Computed values

1. Y6AgSi2S14 (P1): DFT (r2SCAN) me* (2° from a*) 7.3 m_e, effective electron mass along a direction 13° from [010] 13 m_e, effective electron mass at 14° to the ab-plane normal 40 m_e
2. FMo2O7Sm (P2/c): DFT (r2SCAN) electron effective mass me* along the c direction 1.8 m_e, conduction-band effective mass along b 4.1 m_e
3. MgSiSe3 (P21/c): r2SCAN+rVV10 effective electron mass at 10° to the ab-plane normal 0.40 m_e, conduction-band effective mass along b 1.8 m_e, me* at 10° from a 2.0 m_e
4. orthorhombic LaO3Sc: DFT (r2SCAN) electron effective mass along a 1.2 m_e, conduction-band effective mass along b 1.3 m_e, electron effective mass me* along the c direction 2.2 m_e
5. CoSn3(PO4)4 (Pm): r2SCAN+U conduction-band effective mass along b 0.49 m_e, me* (2° from a*) 1.6 m_e, effective mass of electrons at an angle of 2° to the crystallographic c axis 1.9 m_e
6. C15H18INO (P-1): r2SCAN+rVV10 electron effective mass at 6° from [01−1] 12 m_e, electron effective mass at 9° from [1−1−1] 23 m_e, electron effective mass at 15° from [111] 38 m_e
7. Na2BeTiS4 (sodium beryllium titanium sulfide) (I-4): DFT (r2SCAN) effective mass of conduction electrons within the a–b plane 2.0 m_e, electron effective mass me* along the c direction 2.3 m_e
8. RaSr3Ti4O12 (radium strontium titanium oxide) (P4/mmm): DFT (r2SCAN) effective mass of conduction electrons within the a–b plane 0.69 m_e, electron effective mass me* along the c direction 0.81 m_e
9. Rb2KPu3O12 (rubidium potassium plutonium oxide) (R-3m): DFT (r2SCAN) effective mass of conduction electrons within the a–b plane 1.6 m_e
10. AgUI6 (silver uranium iodide) (P-31m): r2SCAN+rVV10 effective mass of conduction electrons within the a–b plane 4.0 m_e, electron effective mass me* along the c direction 3.0 m_e
11. CeSc2WO8 (cerium scandium tungsten oxide) (Cmmm): DFT (r2SCAN) electron effective mass me* along the c direction 49 m_e, conduction-band effective mass along b 49 m_e
12. Cl4SY2 (C2/c): DFT (r2SCAN) electron effective mass at 16° from [101] 0.78 m_e, conduction-band effective mass along b 3.2 m_e, electron effective mass at 26° from [10−1] 5.3 m_e
13. Ba4CaSe5 (R-3m): r2SCAN+rVV10 effective mass of conduction electrons within the a–b plane 0.42 m_e, electron effective mass me* along the c direction 0.45 m_e
14. Cs2LiInAs2 (cesium lithium indium arsenide) (Ibam): r2SCAN+rVV10 electron effective mass along a 0.39 m_e, electron effective mass me* along the c direction 0.55 m_e, conduction-band effective mass along b 1.6 m_e
15. RhI2Br (C2/m): r2SCAN+rVV10 electron effective mass at 3° from [101] 0.59 m_e, conduction-band effective mass along b 1.1 m_e, electron effective mass at 3° from [10−1] 3.0 m_e
16. Ca5(AsO4)3F (P-1): DFT (r2SCAN) effective electron mass at 8° to the ab-plane normal 0.48 m_e, effective electron mass along a direction 5° from [010] 0.50 m_e, me* (5° from a*) 0.55 m_e
17. C16H22Cl2N2O6PdS2 (P-1): r2SCAN+rVV10 effective electron mass along a direction 10° from [010] 18 m_e, me* at 7° from a 24 m_e
18. AgBrCaTe (R-3m): r2SCAN+rVV10 effective mass of conduction electrons within the a–b plane 0.33 m_e, electron effective mass me* along the c direction 0.29 m_e
19. CdTe (cadmium telluride) (Pmmn): r2SCAN+rVV10 conduction-band effective mass along b 0.13 m_e, electron effective mass along a 0.15 m_e, electron effective mass me* along the c direction 0.15 m_e; vs observed: CdTe (phase not stated): electron mass 0.096 m_e (conduction band minimum at k=0); CdTe (zincblende, F-43m): electron mass 0.1 m_e (300 K)
20. Ba2Ga2O7Si (P21): DFT (r2SCAN) electron effective mass me* along the c direction 0.40 m_e, conduction-band effective mass along b 0.40 m_e, electron effective mass along a 0.48 m_e
21. C13H8Co2MoO7 (P-1): r2SCAN+rVV10 me* at 5° from a 39 m_e
22. CaGa4S7 (calcium gallium sulfide) (Pmn21): DFT (r2SCAN) electron effective mass along a 0.25 m_e, electron effective mass me* along the c direction 0.70 m_e, conduction-band effective mass along b 1.3 m_e
23. CaFe3O5 (calcium iron oxide) (Cmcm): r2SCAN+U electron effective mass along a 6.7 m_e, electron effective mass me* along the c direction 36 m_e, conduction-band effective mass along b 46 m_e
24. B3FMg5O9 (Pnma): DFT (r2SCAN) conduction-band effective mass along b 0.45 m_e, electron effective mass along a 0.46 m_e, electron effective mass me* along the c direction 0.53 m_e
25. LuAg5F8 (lutetium silver fluoride) (I-4): DFT (r2SCAN) effective mass of conduction electrons within the a–b plane 0.51 m_e, electron effective mass me* along the c direction 0.45 m_e
26. BeZnSn2As4 (beryllium zinc tin arsenide) (I-4): DFT (r2SCAN) effective mass of conduction electrons within the a–b plane 0.094 m_e, electron effective mass me* along the c direction 0.13 m_e
27. BrCsO3 (R3m): DFT (r2SCAN) effective mass of conduction electrons within the a–b plane 1.1 m_e, electron effective mass me* along the c direction 1.0 m_e
28. Ba3Bi2F12 (barium bismuth fluoride) (P1): DFT (r2SCAN) me* at 2° from a 0.99 m_e, conduction-band effective mass 5° off the ac-plane normal 2.4 m_e
29. Cl4Cs2F2Ta (C2/m): r2SCAN+rVV10 conduction-band effective mass along b 11 m_e, electron effective mass along a 13 m_e
30. AlFH4K2 (P4/mmm): DFT (r2SCAN) effective mass of conduction electrons within the a–b plane 0.46 m_e, electron effective mass me* along the c direction 0.90 m_e
31. NaAgS5 (sodium silver sulfide) (P2/c): r2SCAN+rVV10 effective electron mass at 5° to the ab-plane normal 0.36 m_e, conduction-band effective mass along b 0.84 m_e, me* at 5° from a 1.4 m_e
32. C10H14N8NiO2 (C2/m): r2SCAN+rVV10 conduction-band effective mass along b 1.2 m_e, electron effective mass along a 10 m_e